[harmonic transition-state theory on optB88-vdW//rev-vdW-DF2] reaction Cu(hfac)(vtms)* → Cu(vtms)* + hfac* on Al-terminated θ-CuAl2(001) precovered with 15.9 Al per nm², 1.83 nm² cell, hfac: hexafluoroacetylacetonate, vtms: vinyltrimethylsilane, SiC5H12 (remark: the same calculation in rev-vdW-DF2 missed its lab check on clean surfaces' barriers; the saddle has no imaginary mode on a rigid slab; the surface itself rearranges; may be too fast, as any rise to the separated fragments isn't counted): log10 of the reaction probability per gas-surface collision at 300 °C = 0.0
[harmonic transition-state theory on RPBE//rev-vdW-DF2] reaction Ru(acac)2(CO)2* → Ru(acac)(CO)2* + acac* on Ru(0001) precovered with 7.5 H per nm², 1.59 nm² cell, acac: acetylacetonate (remark: any barrier to entering the layer is left out; the saddle is mainly another motion than the bond's breaking; may be too fast, as any rise to the separated fragments isn't counted): log10 of the probability of reaction per impinging gas molecule at 300 °C, provided the layer does not block it = -21.6
[harmonic transition-state theory on optB88-vdW//rev-vdW-DF2] splitting of chemisorbed SiO into oxygen and silicon adatoms on Mo(110) pre-covered by oxygen at 10.7 atoms/nm², slab area 1.12 × 10⁻¹⁴ cm² per cell (remark: the same calculation in rev-vdW-DF2 missed its lab check on clean surfaces' barriers; the layer has a lower arrangement that the search missed; the saddle has no imaginary mode on a rigid slab; the layer rearranges into a higher form than its reference, and a lower one may exist; any barrier to entering the layer is left out): log10 of the probability of reaction per impinging gas molecule at 300 °C, provided the layer does not block it = 0.0
[harmonic transition-state theory on RPBE//rev-vdW-DF2] dissociation of adsorbed AlHCl2 into adsorbed AlHCl and Cl on Ir(111): log10 of the reaction probability per gas-surface collision at 300 °C = 0.0
[harmonic transition-state theory on r2SCAN+rVV10//rev-vdW-DF2] reaction Rh(C2H4)2(Cp)* → Rh(cyclo[CCHCHCHCH])(C2H4)2* + H* on Rh(111) precovered with 3.8 NH per nm², slab area 1.57 × 10⁻¹⁴ cm² per cell (remark: the same calculation in rev-vdW-DF2 missed its lab check on clean surfaces' barriers; any barrier to entering the layer is left out; the slab's lower magnetic state isn't used; may be too fast, as any rise to the separated fragments isn't counted): log10 of the probability of reaction per impinging gas molecule at 300 °C, provided the layer does not block it = 0.0
[harmonic transition-state theory on RPBE//rev-vdW-DF2] the reaction SiH4* → SiH3* + H* on Si-terminated tetragonal MoSi2(112) precovered with 16.9 Si per nm², 1.24 nm² cell (remark: the layer has a lower arrangement that the search missed; the surface itself rearranges; counts from the reactant's rearranged layer): log10 of the reaction probability per gas-surface collision at 300 °C = -7.3